Within DFT-PBEsol, S$_4$TeZn$_5$ [I$\bar{4}$m2, no. 119] (+1% biaxial strain parallel to (001)) (remark: doubtful) is found to have a m$_h$* (harmonic average over directions) of 0.469 m₀.

BiKLi$_6$O$_6$ [R$\bar{3}$m, no. 166] (under uniaxial strain of +1% in the [1$\bar{1}$00] direction) was studied in DFT-PBE (remark: doubtful), where its m$_h$* (harmonic average over directions) equals 1.742 m₀.